Calculated properties

Formula, Symmetry, System, Method, Result
Li4NbO4(121) surface, I4/m, "Li-terminated, with 2 O beneath and, on the other side, terminated by 2 O, with Li2Nb beneath", r²SCAN, average surface energy of the two slab faces 0.91 J m⁻²; mean tensile surface stress averaged over in-plane directions 0.0 N/m
Y8GeP3S4(01-12) surface, R-3m, "Y4P2S2-terminated, with Y4GePS2 beneath and, on the other side, Y4GePS2-terminated, with Y4P2S2 beneath", r²SCAN, average surface energy of the two slab faces 0.76 J m⁻²; mean tensile surface stress averaged over in-plane directions 1.5 N/m
Zr5GaSn3(0001) surface, P63/mcm, "Zr3Sn3-terminated, with Zr2Ga beneath and, on the other side, Zr2Ga-terminated, with Zr3Sn3 beneath", r²SCAN, average surface energy of the two slab faces 1.73 J m⁻²; mean tensile surface stress averaged over in-plane directions 1.5 N/m
Sc3Ni2Zn3(11-21) surface, P-62m, "terminated by 2 Ni, with 2 Sc beneath and, on the other side, Zn-terminated, with Sc beneath", r²SCAN, average surface energy of the two slab faces 1.36 J m⁻²; mean tensile surface stress averaged over in-plane directions 0.9 N/m
Pd3Te2(11-20) surface, R32, "terminated by half a layer of Pd, with 2 Te beneath and, on the other side, terminated by half a layer of Pd, with 2 Pd beneath", r²SCAN, average surface energy of the two slab faces 0.82 J m⁻²; mean tensile surface stress averaged over in-plane directions 0.3 N/m
CaLa3O4Se3(100) surface, Amm2, "CaO-terminated, with Se beneath and, on the other side, Se-terminated, with LaO beneath", r²SCAN, average surface energy of the two slab faces 0.67 J m⁻²; mean tensile surface stress averaged over in-plane directions 0.6 N/m
Sc3WO7(011) surface, C2221, "terminated by 2.5 O (out of 3 O), with 2 O beneath and, on the other side, terminated by 0.5 O (out of 3 O), with 3 O and 2 O beneath", r2SCAN+U, average surface energy of the two slab faces 0.78 J m⁻²; E − E_VBM of occupied surface states 0.37 eV; mean tensile surface stress averaged over in-plane directions 3.3 N/m
Mg3Sn2O7(110) surface, Cmc21, "O-terminated, with Mg beneath and, on the other side, O-terminated, with Sn, O and MgO beneath", r²SCAN, average surface energy of the two slab faces 1.63 J m⁻²; E − E_VBM of occupied surface states 1.13 eV; unoccupied surface-state depth (E_c − E_ss) 0.25 eV; mean tensile surface stress averaged over in-plane directions 0.3 N/m
La5Ru2Sn(101) surface, I4/mcm, "La-terminated, with La and Ru beneath and, on the other side, La-terminated, with Ru beneath", r²SCAN, average surface energy of the two slab faces 0.74 J m⁻²; mean tensile surface stress averaged over in-plane directions 0.6 N/m
BaSrCa2Se4, P2/m, "(10-1) surface, ending in Se over SrCa and, on the other side, ending in BaCaSe2 over Se", r2SCAN+rVV10, average surface energy of the two slab faces 0.50 J m⁻²; mean tensile surface stress averaged over in-plane directions 0.9 N/m
YFeCoB2(103) surface, I-4m2, "Fe-terminated, with YB2 beneath and, on the other side, Co-terminated, with YB2 beneath", r²SCAN, average surface energy of the two slab faces 2.25 J m⁻²; mean tensile surface stress averaged over in-plane directions 2.0 N/m
Ir3Se8, R-3, "(10-11) surface, ending in half a plane of Se over Ir and, on the other side, ending in half a plane of Se over 2 Se and 2 Ir", r²SCAN, average surface energy of the two slab faces 0.79 J m⁻²; mean tensile surface stress averaged over in-plane directions 1.2 N/m